First-principles data

## Pt2SnSe6 in P-3m1, trigonal, +1.5% biaxial strain in the (0001) plane
HSE06+D3(BJ) results
theoretical VBM–CBM gap: 0.00 eV

## CsWBr6 in R-3m, +3% biaxial strain in the (0001) plane
r²SCAN+SOC results
V/N: 36.9 A^3/atom

## Ba2Au in Fm-3m
PBEsol results
elastic constant C44: 2.87 GPa
isotropically averaged Drude plasma energy: 4.000 eV
ρ_0λ averaged over transport directions: 15.27 10⁻¹⁶ Ω m²
ν_VRH: 0.369
longitudinal sound velocity v_l (polycrystalline): 2.232 km/s
polycrystalline transverse sound velocity: 1.018 km/s

## Mo2GaC in P-6m2
HSE06 results
theoretical VBM–CBM gap: 0.00 eV
measured: Mo2GaC (MAX phase, P63/mmc): band gap 0 eV (a metal, no gap)

## BiAg5Ba2Se3S3 in Cm, monoclinic
optB86b-vdW results
remark: doubtful: it includes the strain energy of another functional's geometry
ΔE_f: -0.78 eV atom⁻¹

## SnSi11 in P-4m2, tetragonal
r²SCAN results
V/N: 21.2 A^3/atom

## NbTaSi3As in Cm, monoclinic, on the lattice of TaNbAsP3
r²SCAN results
remark: without LO-TO splitting
highest-frequency Γ mode without LO–TO splitting: 397 cm-1

## ReHf in Pm-3m, cubic, on the lattice of TiRe
r²SCAN results
average nearest-neighbor distance: 2.689 angstrom
average of the 8 shortest interatomic distances from the Hf site: 2.689 angstrom

## KHI2 in R-3m, rhombohedral
LDA results
theoretical VBM–CBM gap: 3.64 eV

## Al4AsBi3 in R3m
r²SCAN+SOC results
DOS near E_F (about ±0.2 eV): 0.019 states/eV per atom

## TaNaCs2Se4 in I-42m, tetragonal
vdW-DF3-opt1 results
V/N: 33.4 A^3/atom

## A15 AuV3 in Pm-3n, cubic, +2.4% biaxial strain in the (001) plane, other dimensions held
PBEsol+SOC results
remark: doubtful: the average over energy may be far from the value at the Fermi level itself, and can even change the other way
DOS near E_F (about ±0.2 eV): 1.855 states/eV per atom